DFT results

crystal	space group	system	method	remark	result
Ga3Co2RuSc3	P-62m, no. 189	-	MS-B86bl	doubtful: it includes the strain energy of another functional's geometry	E_f -0.51 eV per atom
BaAuP	P-6m2	+1.5% uniaxial strain along [0001], other dimensions held	DFT-LDA	-	density of states N(E) averaged over approximately EF ± 0.2 eV 0.172 states/eV per atom; strain energy 1.839 meV/atom; σ (uniaxial, tension positive) 1.444 GPa
Pb4CdS4Se	R3m, no. 160	-	DFT (PBEsol)	-	E_f -0.54 eV per atom
NiMnCoFe3	P4mm, no. 99	-	optB86b-vdW	-	density of states N(E) averaged over approximately EF ± 0.2 eV 1.391 states/eV per atom; spin polarization near EF -24.94 %; maximum spin magnetic moment on a single atom 2.680 μ_B
Mg2AsN3	Cmc21	+2.25% shear strain between [100] and [001]	hybrid DFT (HSE06)	-	calculated minimum direct energy gap 4.267 eV; median photon energy hν for optical transitions 9.709 eV; strain energy 1.668 meV/atom; shear component of the stress tensor 1.991 GPa
Nb5O2	I4/mmm, no. 139	-	HSE06+D3(BJ)	-	elastic modulus C33 450.7 GPa; elastic modulus C44 45.33 GPa; VRH Poisson's ratio 0.355
GaCo6MgC2	Fm-3m, no. 225	FM ordering	DFT (PBEsol)	-	density of states N(E) averaged over approximately EF ± 0.2 eV 0.724 states/eV per atom; spin polarization near EF -28.69 %; maximum spin magnetic moment on a single atom 0.171 μ_B
C9H9ClO3	P21, no. 4	under 0.5 GPa	DFT-LDA	doubtful	CBM effective mass 5.02 mₑ
In2AlN3	P3m1	+1% uniaxial strain along [0001]	DFT-LDA	-	directional harmonic mean hole mass ⟨1/mh*⟩⁻¹ 0.239 mₑ
RhCo6Pt	P-6m2	-	LAK	-	density of states N(E) averaged over approximately EF ± 0.2 eV 0.693 states/eV per atom; spin polarization near EF -63.61 %; maximum spin magnetic moment on a single atom 2.034 μ_B
TiVSi4	F222, no. 22	(001) biaxial strain, ε = +1.5%	DFT (r2SCAN)	-	cell length a 4.732 Å; unit cell dimension b 8.206 Å; unit cell dimension c 8.376 Å; calculated density 4.312 g/cm^3; average nearest-neighbor distance 2.489 Å; minimum first-shell distance around V 2.515 Å
CrSn2Te2F2	P-4m2, no. 115	(001) biaxial strain, ε = +1.5%	hybrid DFT (HSE06)	not the ground state	calculated band-gap energy 0.00 eV